| Crystal | Symmetry | Case | Theory | Remark | Isotropic ¹⁰³Rh hyperfine coupling a [MHz] | Anisotropic ¹⁰³Rh hyperfine constant b (A∥ = a + 2b) [MHz] |
|---|---|---|---|---|---|---|
| monoclinic zirconium dioxide | P2₁/c | Rh_Zr defect, charge -2, spin 1/2, about C1 symmetry, nucleus: Rh with 5 O at 2.02 to 2.19 Å, part of the defect and with the most spin | r2SCAN on HSE06 geometries | transition-metal guests' couplings missed their lab check; this charge is never the stable one; the orbital term is left out, and may be large | 61.3 | -21.2 |